[r²SCAN] amorphous oxide of Ga and Zn in the atomic ratio 1:1, O atom (bonded to 2 Ga and 1 Zn at 1.83 to 2.01 Å), pristine structure from quench run 4 (remark: such values missed their lab check; a learned potential made the glass): ¹⁷O quadrupolar coupling constant C_Q = 3.91 MHz, electric-field-gradient (EFG) asymmetry η = 0.60
[r²SCAN] amorphous oxide of Ga and Zn in the atomic ratio 5:1, O atom (bonded to 3 Ga at 1.85 to 2.05 Å), pristine structure from quench run 5 (remark: such values missed their lab check; a learned potential made the glass): ¹⁷O quadrupolar coupling constant C_Q = 5.79 MHz, electric-field-gradient (EFG) asymmetry η = 0.36
[r²SCAN] a-In–Ga–Zn–O with cation ratio In:Ga:Zn = 1:3:2, O atom (bonded to 1 In and 2 Ga at 1.79 to 2.17 Å), pristine structure from quench run 8 (remark: such values missed their lab check; a learned potential made the glass; the sign means little, as η is near 1): ¹⁷O quadrupolar coupling constant C_Q = -5.45 MHz, electric-field-gradient (EFG) asymmetry η = 0.94
[r²SCAN] amorphous oxide of Ga and Zn in the atomic ratio 2:1, O atom (bonded to 2 Ga and 2 Zn at 1.89 to 2.05 Å), pristine structure from quench run 8 (remark: such values missed their lab check; a learned potential made the glass): ¹⁷O quadrupolar coupling constant C_Q = -2.83 MHz, electric-field-gradient (EFG) asymmetry η = 0.69
[r²SCAN] a-In–Ga–Zn–O with cation ratio In:Ga:Zn = 4:1:1, O atom (bonded to 4 In; 2.68 Å from the defect) at an O vacancy (charge 0; the missing O was bonded to 4 In; nearest metals In at 2.0 Å, In at 2.1 Å, In at 2.5 Å, In at 2.7 Å and Ga at 3.4 Å) (remark: such values missed their lab check; a learned potential made the glass): ¹⁷O quadrupolar coupling constant C_Q = -3.19 MHz, electric-field-gradient (EFG) asymmetry η = 0.54
[r²SCAN] a-In–Ga–Zn–O with cation ratio In:Ga:Zn = 1:3:6, O atom (bonded to 1 Ga and 3 Zn; 2.74 Å from the defect) at an O vacancy with one H 2.9 Å away (charge -1; as H on metal; the missing O was bonded to 1 Ga and 2 Zn; the metals nearest to the vacant site are Ga at 1.5 Å, Zn at 1.7 Å, Zn at 1.8 Å, Zn at 2.7 Å and Ga at 3.3 Å) (remark: such values missed their lab check; a learned potential made the glass; metals trap two of the electrons, and in HSE06 such forms are almost never as stable as charge +1): ¹⁷O quadrupolar coupling constant C_Q = 2.26 MHz, electric-field-gradient (EFG) asymmetry η = 0.77
[r²SCAN] a-In–Ga–Zn–O with cation ratio In:Ga:Zn = 3:2:1, O atom (bonded to 2 In and 1 Ga at 1.81 to 2.17 Å), pristine structure from quench run 7 (remark: such values missed their lab check; a learned potential made the glass): ¹⁷O quadrupolar coupling constant C_Q = 5.63 MHz, electric-field-gradient (EFG) asymmetry η = 0.10
[LAK on r2SCAN geometries] amorphous oxide of In and Ga in the atomic ratio 1:5, O atom (neighbours Ga at 1.77 Å (which has 4 O), Ga at 1.82 Å (3 O); 2.96 Å from the defect) at an O vacancy (charge 0; the missing O was bonded to 3 Ga; nearest metals Ga at 1.5 Å, Ga at 1.5 Å, Ga at 3.4 Å, Ga at 3.7 Å and Ga at 3.7 Å) (remark: such values missed their lab check; a learned potential made the glass; includes a lasting rearrangement of the glass): ¹⁷O quadrupolar coupling constant C_Q = -5.31 MHz, electric-field-gradient (EFG) asymmetry η = 0.21
[LAK on r2SCAN geometries] amorphous oxide of Ga and Zn in the atomic ratio 1:2, O atom (bonded to 1 Ga and 3 Zn; 3.80 Å from the defect) at interstitial H (charge -1; as a hydroxyl; nearest metals Zn at 2.3 Å, Zn at 2.4 Å, Zn at 2.4 Å, Zn at 2.7 Å and Ga at 2.9 Å) (remark: such values missed their lab check; a learned potential made the glass; it may ionize in a larger cell; metals trap two of the electrons, and in HSE06 such forms are almost never as stable as charge +1; includes a lasting rearrangement of the glass): ¹⁷O quadrupolar coupling constant C_Q = 5.15 MHz
[HSE06 on r2SCAN geometries] amorphous oxide of In and Ga in the atomic ratio 3:1, O atom (bonded to 2 In and 1 Ga at 1.85 to 2.14 Å), pristine structure from quench run 5 (remark: such values missed their lab check; a learned potential made the glass): ¹⁷O quadrupolar coupling constant C_Q = 5.73 MHz
[r²SCAN] amorphous oxide of In and Zn in the atomic ratio 1:3, O atom (bonded to 1 In and 3 Zn; 2.75 Å from the defect) at an O vacancy holding two H (charge +2; as one H on metal and a hydroxyl; the missing O was bonded to 3 In and 1 Zn; nearest metals Zn at 1.7 Å, In at 2.0 Å, In at 2.6 Å, In at 3.0 Å and In at 3.6 Å) (remark: such values missed their lab check; a learned potential made the glass): ¹⁷O quadrupolar coupling constant C_Q = 3.47 MHz, electric-field-gradient (EFG) asymmetry η = 0.23
[HSE06 on r2SCAN geometries] amorphous oxide of In and Zn in the atomic ratio 5:1, O atom (bonded to 2 In and 2 Zn; 3.39 Å from the defect) at interstitial H (charge +1; as a hydroxyl; nearest metals In at 2.4 Å, In at 2.6 Å, Zn at 2.8 Å, In at 2.8 Å and In at 2.8 Å) (remark: such values missed their lab check; a learned potential made the glass): ¹⁷O quadrupolar coupling constant C_Q = 2.34 MHz